DFT results

formula, system, theory, remark, ¹⁷⁷Hf isotropic hyperfine parameter a_iso [MHz], axial hyperfine constant b of hafnium-177 with A∥ = a + 2b [MHz]
monoclinic HfO2, "Mn dopant on a Hf site, charge -1, spin 2, about C1 symmetry, nucleus: Hf with 7 O at 2.04 to 2.27 Å, 3.3 Å from the atom with the most spin", DD-PBE0 on HSE06 geometries, hardly checked against measurements for such a metal; the isotropic part lacks core polarization, 2.59, 0.20